DFT results

DD-r2SCAN predicts that the O_i–Si_C center in 4H-SiC (at the k site of C, total magnetic moment 1 μ_B for q = +3 and 0 μ_B for q = +2) (remark: one charge is never the lowest (negative U)) has a transition level above valence band (+3/+2) of 0.26 eV and a transition level below conduction band (+3/+2) of 3.25 eV.
r2SCAN+rVV10+SOC predicts that free-standing 2H-WSe2 monolayer with Lu at the W site (remark: such values missed their lab check) has a transition level above valence band (+1/0) of -0.29 eV, a transition level below conduction band (+1/0) of 1.71 eV, a transition level relative to the vacuum level (+1/0) of -5.38 eV, a transition level above valence band (0/-1) of 0.54 eV, a transition level below conduction band (0/-1) of 0.87 eV and a transition level relative to the vacuum level (0/-1) of -4.54 eV.
HSE predicts that the Si_i–Sb_Si center in diamond cubic Si (No. 227) (N↑ − N↓ equivalent to 0 μB at q = +1 and 1 μB at q = 0, higher-lying local minimum at q = +1) (remark: it has rearranged away from the named sites) has a transition level above valence band (+1/0) of 0.18 eV and a transition level below conduction band (+1/0) of 0.96 eV.
r2SCAN with HSE06 band edges gives the point defect Re_Ga in 3C-GaP (remark: spin-orbit coupling matters here, and is left out; less sure for a partly filled d or f shell; a charge may not be stable) a transition level above valence band (-1/-2) of 2.25 eV and a transition level below conduction band (-1/-2) of 0.01 eV.